Within scalar-relativistic LDA, an isolated pair of neutral Mn and Y atoms (lowest electronic state found, relative to the separate atoms) (remark: not checked against measurements) is found to have an interatomic potential at 1.2 Å of 33.49 eV, an interatomic potential at 1.3 Å of 18.50 eV, an interatomic potential at 1.4 Å of 9.396 eV, an interatomic potential at 1.5 Å of 4.090 eV, an interatomic potential at 1.6 Å of 0.926 eV and an interatomic potential at 1.8 Å of -1.648 eV.
the ruthenium–rhodium neutral-atom pair in isolation (lowest electronic state found, relative to the separate atoms) was studied in scalar-relativistic MP2 (remark: not checked against measurements; far from CCSD(T), as second order isn't enough), where its interatomic potential at 1.4 Å equals 18.94 eV, its interatomic potential at 1.5 Å equals 8.376 eV and its interatomic potential at 1.6 Å equals 2.044 eV.
Within scalar-relativistic CCSD(T), the boron–cesium neutral-atom pair in isolation (lowest electronic state found, relative to the separate atoms) (remark: not checked against measurements) is found to have an interatomic potential at 0.6 Å of 366.3 eV, an interatomic potential at 0.7 Å of 226.4 eV, an interatomic potential at 0.8 Å of 148.3 eV, an interatomic potential at 0.9 Å of 100.4 eV, an interatomic potential at 1 Å of 68.45 eV and an interatomic potential at 1.1 Å of 46.21 eV.
Within scalar-relativistic LDA, the tin–hafnium neutral-atom pair in isolation (lowest electronic state found, relative to the separate atoms) (remark: not checked against measurements) is found to have an interatomic potential at 0.9 Å of 425.5 eV and an interatomic potential at 1 Å of 268.0 eV.
Within scalar-relativistic MP2, the carbon–hafnium neutral-atom pair in isolation (lowest electronic state found, relative to the separate atoms) (remark: not checked against measurements) is found to have an interatomic potential at 0.2 Å of 6929.0 eV, an interatomic potential at 0.25 Å of 4204.6 eV, an interatomic potential at 0.35 Å of 1846.5 eV, an interatomic potential at 0.4 Å of 1275.3 eV, an interatomic potential at 0.45 Å of 902.3 eV and an interatomic potential at 0.5 Å of 654.2 eV.
an isolated pair of neutral I and Ta atoms (lowest electronic state found, relative to the separate atoms) was studied in scalar-relativistic r²SCAN (remark: not checked against measurements; lacks spin-orbit coupling, which matters here), where its interatomic potential at 1.8 Å equals 9.325 eV, its interatomic potential at 2 Å equals 1.854 eV, its interatomic potential at 2.2 Å equals -1.654 eV and its interatomic potential at 2.4 Å equals -3.097 eV.
the potassium–gallium neutral-atom pair in isolation (lowest electronic state found, relative to the separate atoms) was studied in scalar-relativistic MP2 (remark: not checked against measurements), where its interatomic potential at 0.5 Å equals 1126.6 eV, its interatomic potential at 0.6 Å equals 602.0 eV, its interatomic potential at 0.7 Å equals 349.0 eV, its interatomic potential at 0.8 Å equals 218.1 eV, its interatomic potential at 0.9 Å equals 143.3 eV and its interatomic potential at 1 Å equals 96.18 eV.
an isolated pair of neutral Cr and Sb atoms (lowest electronic state found, relative to the separate atoms) was studied in scalar-relativistic r²SCAN (remark: not checked against measurements), where its interatomic potential at 0.3 Å equals 7861.0 eV, its interatomic potential at 0.35 Å equals 5303.3 eV, its interatomic potential at 0.4 Å equals 3717.7 eV, its interatomic potential at 0.45 Å equals 2694.4 eV, its interatomic potential at 0.5 Å equals 1983.7 eV and its interatomic potential at 0.6 Å equals 1074.2 eV.
Within scalar-relativistic r²SCAN, an isolated pair of neutral Br and Hg atoms (lowest electronic state found, relative to the separate atoms) (remark: not checked against measurements) is found to have an interatomic potential at 1.4 Å of 40.31 eV, an interatomic potential at 1.5 Å of 25.99 eV, an interatomic potential at 1.6 Å of 16.50 eV, an interatomic potential at 1.8 Å of 5.998 eV, an interatomic potential at 2 Å of 1.453 eV and an interatomic potential at 2.2 Å of -0.376 eV.
the vanadium–iridium neutral-atom pair in isolation (lowest electronic state found, relative to the separate atoms) was studied in scalar-relativistic Hartree-Fock (remark: not checked against measurements), where its interatomic potential at 0.7 Å equals 695.6 eV, its interatomic potential at 0.8 Å equals 394.9 eV and its interatomic potential at 0.9 Å equals 231.1 eV.
the nickel–rubidium neutral-atom pair in isolation (lowest electronic state found, relative to the separate atoms) was studied in scalar-relativistic LDA (remark: not checked against measurements), where its interatomic potential at 0.6 Å equals 926.4 eV, its interatomic potential at 0.7 Å equals 532.0 eV, its interatomic potential at 0.8 Å equals 297.0 eV, its interatomic potential at 0.9 Å equals 171.5 eV, its interatomic potential at 1 Å equals 102.3 eV and its interatomic potential at 1.1 Å equals 62.19 eV.
the lithium–thallium neutral-atom pair in isolation (lowest electronic state found, relative to the separate atoms) was studied in scalar-relativistic r²SCAN (remark: not checked against measurements), where its interatomic potential at 0.4 Å equals 780.5 eV, its interatomic potential at 0.45 Å equals 564.0 eV, its interatomic potential at 0.5 Å equals 417.4 eV and its interatomic potential at 0.6 Å equals 243.3 eV.
Within scalar-relativistic MP2, the iron–thallium neutral-atom pair in isolation (lowest electronic state found, relative to the separate atoms) (remark: not checked against measurements; less sure, as one determinant describes the pair poorly) is found to have an interatomic potential at 0.9 Å of 285.5 eV.
Within scalar-relativistic MP2, the strontium–cadmium neutral-atom pair in isolation (lowest electronic state found, relative to the separate atoms) (remark: not checked against measurements) is found to have an interatomic potential at 0.45 Å of 3664.3 eV, an interatomic potential at 0.5 Å of 2663.6 eV, an interatomic potential at 0.6 Å of 1525.5 eV, an interatomic potential at 0.7 Å of 921.6 eV, an interatomic potential at 0.8 Å of 558.0 eV and an interatomic potential at 0.9 Å of 340.0 eV.
Within scalar-relativistic ωB97M-V, an isolated pair of neutral Fe and Rh atoms (lowest electronic state found, relative to the separate atoms) (remark: not checked against measurements) is found to have an interatomic potential at 0.25 Å of 11823.0 eV, an interatomic potential at 0.3 Å of 7578.1 eV, an interatomic potential at 0.35 Å of 5086.5 eV, an interatomic potential at 0.4 Å of 3535.4 eV, an interatomic potential at 0.45 Å of 2525.1 eV and an interatomic potential at 0.5 Å of 1854.1 eV.
Within scalar-relativistic PBE0, the nitrogen–iodine neutral-atom pair in isolation (lowest electronic state found, relative to the separate atoms) (remark: not checked against measurements) is found to have an interatomic potential at 1.8 Å of -1.865 eV and an interatomic potential at 2 Å of -2.136 eV.
Within scalar-relativistic PBE0, an isolated pair of neutral Ge and Br atoms (lowest electronic state found, relative to the separate atoms) (remark: not checked against measurements) is found to have an interatomic potential at 2 Å of -2.658 eV.
the nickel–hafnium neutral-atom pair in isolation (lowest electronic state found, relative to the separate atoms) was studied in scalar-relativistic PBE0 (remark: not checked against measurements), where its interatomic potential at 0.3 Å equals 10952.8 eV, its interatomic potential at 0.35 Å equals 7223.6 eV, its interatomic potential at 0.4 Å equals 4856.6 eV, its interatomic potential at 0.45 Å equals 3370.6 eV, its interatomic potential at 0.5 Å equals 2406.1 eV and its interatomic potential at 0.6 Å equals 1286.8 eV.
the selenium–barium neutral-atom pair in isolation (lowest electronic state found, relative to the separate atoms) was studied in scalar-relativistic MP2 (remark: not checked against measurements), where its interatomic potential at 2.2 Å equals -1.640 eV and its interatomic potential at 2.4 Å equals -3.227 eV.
Within scalar-relativistic PBE0, the fluorine–neon neutral-atom pair in isolation (lowest electronic state found, relative to the separate atoms) (remark: not checked against measurements) is found to have an interatomic potential at 0.07 Å of 11652.6 eV, an interatomic potential at 0.1 Å of 6913.5 eV, an interatomic potential at 0.125 Å of 4846.7 eV, an interatomic potential at 0.15 Å of 3569.6 eV, an interatomic potential at 0.2 Å of 2155.5 eV and an interatomic potential at 0.25 Å of 1412.2 eV.
an isolated pair of neutral Cu and Tc atoms (lowest electronic state found, relative to the separate atoms) was studied in scalar-relativistic PBE0 (remark: not checked against measurements), where its interatomic potential at 2.2 Å equals -1.415 eV.
Within scalar-relativistic MP2, the cobalt–iridium neutral-atom pair in isolation (lowest electronic state found, relative to the separate atoms) (remark: not checked against measurements; lacks spin-orbit coupling, which matters here; less sure, as one determinant describes the pair poorly) is found to have an interatomic potential at 1.8 Å of -1.407 eV.
an isolated pair of neutral N and Ir atoms (lowest electronic state found, relative to the separate atoms) was studied in scalar-relativistic ωB97M-V (remark: not checked against measurements), where its interatomic potential at 0.5 Å equals 812.0 eV, its interatomic potential at 0.6 Å equals 445.6 eV and its interatomic potential at 0.7 Å equals 245.1 eV.
an isolated pair of neutral C and As atoms (lowest electronic state found, relative to the separate atoms) was studied in scalar-relativistic MP2 (remark: not checked against measurements), where its interatomic potential at 0.4 Å equals 814.1 eV, its interatomic potential at 0.45 Å equals 577.8 eV, its interatomic potential at 0.5 Å equals 418.5 eV, its interatomic potential at 0.6 Å equals 233.5 eV, its interatomic potential at 0.7 Å equals 139.4 eV and its interatomic potential at 0.8 Å equals 85.96 eV.
an isolated pair of neutral Li and Kr atoms (lowest electronic state found, relative to the separate atoms) was studied in scalar-relativistic PBE0 (remark: not checked against measurements), where its interatomic potential at 0.1 Å equals 7566.6 eV, its interatomic potential at 0.125 Å equals 5253.9 eV, its interatomic potential at 0.15 Å equals 3806.2 eV, its interatomic potential at 0.2 Å equals 2182.3 eV, its interatomic potential at 0.25 Å equals 1377.7 eV and its interatomic potential at 0.3 Å equals 940.2 eV.
the lanthanum–lutetium neutral-atom pair in isolation (lowest electronic state found, relative to the separate atoms) was studied in scalar-relativistic ωB97M-V (remark: not checked against measurements), where its interatomic potential at 1.5 Å equals 36.10 eV, its interatomic potential at 1.6 Å equals 24.06 eV, its interatomic potential at 1.8 Å equals 10.41 eV, its interatomic potential at 2 Å equals 3.553 eV, its interatomic potential at 2.2 Å equals 0.517 eV and its interatomic potential at 2.4 Å equals -0.708 eV.
an isolated pair of neutral Al and Hf atoms (lowest electronic state found, relative to the separate atoms) was studied in scalar-relativistic Hartree-Fock (remark: not checked against measurements; lacks spin-orbit coupling, which matters here), where its interatomic potential at 1.5 Å equals 16.43 eV, its interatomic potential at 1.6 Å equals 11.53 eV, its interatomic potential at 1.8 Å equals 5.846 eV, its interatomic potential at 2 Å equals 2.506 eV, its interatomic potential at 2.2 Å equals 0.674 eV and its interatomic potential at 2.4 Å equals -0.339 eV.
Within scalar-relativistic PBE0, the calcium–vanadium neutral-atom pair in isolation (lowest electronic state found, relative to the separate atoms) (remark: not checked against measurements) is found to have an interatomic potential at 1.8 Å of 2.358 eV, an interatomic potential at 2 Å of 0.936 eV, an interatomic potential at 2.2 Å of 0.240 eV and an interatomic potential at 2.4 Å of -0.080 eV.
the fluorine–iridium neutral-atom pair in isolation (lowest electronic state found, relative to the separate atoms) was studied in scalar-relativistic ωB97M-V (remark: not checked against measurements; lacks spin-orbit coupling, which matters here), where its interatomic potential at 0.8 Å equals 175.7 eV, its interatomic potential at 0.9 Å equals 103.7 eV, its interatomic potential at 1 Å equals 61.00 eV, its interatomic potential at 1.1 Å equals 34.59 eV, its interatomic potential at 1.2 Å equals 18.19 eV and its interatomic potential at 1.3 Å equals 8.201 eV.
Within scalar-relativistic MP2, an isolated pair of neutral Xe and Bi atoms (lowest electronic state found, relative to the separate atoms) (remark: not checked against measurements) is found to have an interatomic potential at 0.8 Å of 994.4 eV, an interatomic potential at 0.9 Å of 631.5 eV, an interatomic potential at 1 Å of 406.0 eV and an interatomic potential at 1.1 Å of 266.0 eV.
the magnesium–bromine neutral-atom pair in isolation (lowest electronic state found, relative to the separate atoms) was studied in scalar-relativistic ωB97M-V (remark: not checked against measurements), where its interatomic potential at 1.2 Å equals 36.30 eV, its interatomic potential at 1.3 Å equals 24.73 eV, its interatomic potential at 1.4 Å equals 16.27 eV, its interatomic potential at 1.5 Å equals 10.14 eV, its interatomic potential at 1.6 Å equals 5.776 eV and its interatomic potential at 1.8 Å equals 0.662 eV.
the lithium–tantalum neutral-atom pair in isolation (lowest electronic state found, relative to the separate atoms) was studied in scalar-relativistic PBE0 (remark: not checked against measurements; lacks spin-orbit coupling, which matters here), where its interatomic potential at 0.7 Å equals 121.7 eV, its interatomic potential at 0.8 Å equals 75.47 eV, its interatomic potential at 0.9 Å equals 47.39 eV, its interatomic potential at 1 Å equals 29.89 eV, its interatomic potential at 1.1 Å equals 18.98 eV and its interatomic potential at 1.2 Å equals 12.24 eV.